DFT results

- SiH$_{4}$* + Cl* → SiH$_{3}$* + HCl* over Rh(211) at an Cl precoverage of 5.6 per nm², 1.07 nm² of surface per periodic cell: optB88-vdW//rev-vdW-DF2 (remark: the same calculation in rev-vdW-DF2 missed its lab check on clean surfaces' barriers; an adsorbed state may be short-lived; only a state on top of the layer, and a chemisorbed one may have been missed; it may split as it lands; only an estimate, as no saddle converged) activation barrier from reactants adsorbed at infinite separation 0.48 eV